| formula | symmetry | functional | result |
|---|---|---|---|
| orthorhombic V<sub>3</sub>Mo | Immm | DFT-PBEsol | bulk modulus K 216 GPa |
| rhombohedral LuAuSSe | R-3m | DFT (LDA) | computed direct gap E<sub>g</sub>,dir 0.889 eV |
| TiPdGe | Pnma | DFT-r2SCAN | bulk modulus K 165 GPa |
| trigonal Co<sub>2</sub>Sn<sub>3</sub> | P-3m1 | AM05 | V/N 17.2 Å³/atom |
| tetragonal Cs<sub>4</sub>TlCl<sub>5</sub> | I4 | SevenNet-l3i5+D3(BJ) (machine-learned potential) | lowest optical-branch frequency at the BZ center (negative for an imaginary mode) 29.05 1/cm |
| LuGaSe2 | R-3m | DFT-PBEsol | V/N 24.3 Å³/atom |
| orthorhombic TaAl | Immm | DFT-PBEsol | density of electronic states g(E) within roughly 0.2 eV on either side of the Fermi level 0.684 states/eV per atom; mean Fermi velocity ⟨v<sub>F</sub>⟩ 4.697 10⁵ m/s; direction-averaged Drude plasma frequency 5.131 eV; orientationally averaged ρλ figure of merit 10.35 10⁻¹⁶ Ω m² |
| Ta5Mo | P-3m1 | DFT-r2SCAN | ρλ product along [001] 7.655 10⁻¹⁶ Ω m² |